At the DFT (r2SCAN) level, orthorhombic TiNbRu4IrAl3 (Amm2) shows a longest distance from Ti to its first shell of neighbours of 3.247 Å.
At the PET-OMAD-S (machine-learned potential) level, hexagonal indium phosphide (P-6m2) shows a formation energy of 0.14 eV per atom. In experiments on InP (F-43m), the formation enthalpy is -88.7 kJ/mol (298 K).
According to DFT (PBE), monoclinic silica (C2) (-2% biaxial strain in the (001) plane) has a longest distance from O to its first shell of neighbours of 1.647 Å and a strain normal to the (001) plane of 1.509 %.
According to r2SCAN+D3(BJ), monoclinic antimony triselenide (C2/m) has a computed smallest direct gap of 0.876 eV. As measured, Sb2Se3 (phase not stated) has a smallest direct gap of 1.17 eV (polycrystal, stoichiometric).
According to DFT (PBE), monoclinic CoNi3Si4 (Pm) (+3% biaxial strain in the (010) plane) has a longest distance from Ni to its first shell of neighbours of 2.790 Å and a strain normal to the (010) plane of -4.771 %.
According to DFT (PBEsol), purple plague (AuAl2) (+0.75% uniaxial strain along [001]) (remark: without LO-TO splitting) has a highest zone-center phonon frequency of 268 cm⁻¹.
According to PET-MAD-S 1.6+D3(BJ) (machine-learned potential), Janus SnSSe (P3m1) (+2.4% uniaxial strain along [11-20]) has a volume of 24.6 Å³ per atom.
At the HSE03 level, tetragonal PTO (P4mm) (-1.6% biaxial strain in the (001) plane) shows a computed band gap of 2.69 eV.
At the PET-OMat-S (machine-learned potential) level, rhombohedral Mg3Cd5Se2Te6 (R3m) shows a bulk modulus of 36 GPa.
At the PBEsol+D3(BJ) level, rhombohedral As2STe2 (R3m) (remark: doubtful: the gap is so narrow that the bands may be inverted) shows a mean electron effective mass of 0.07 electron masses.
At the DFT (PBEsol) level, orthorhombic La4FeCuO8 (Cmmm) (+1.6% biaxial strain in the (010) plane, other dimensions held) shows a mean distance to the nearest neighbour of 2.187 Å, a shortest distance from Fe to its first shell of neighbours of 1.898 Å and a longest distance from Fe to its first shell of neighbours of 1.898 Å.
At the PW91 level, defect chalcopyrite cadmium gallium selenide (I-4) shows a formation energy of -0.66 eV per atom.